We ran MS1 on monoclinic ordered Ga2Se1.5Te1.5 (Cm) and found that its calculated widest band gap in the vicinity of the Fermi level is 1.104 eV and its calculated E_LUMO − E_HOMO is 1.104 eV.
When a (001)-oriented film of intermetallic RhPt2Bi4 (roughly 12 angstroms thick, using the ordered phase's crystallographic axes, outermost bismuth atoms replaced by antimony) is calculated with DFT-r2SCAN, the mean density of states in a window of roughly ±0.2 eV centred on EF is 0.536 states/eV per atom.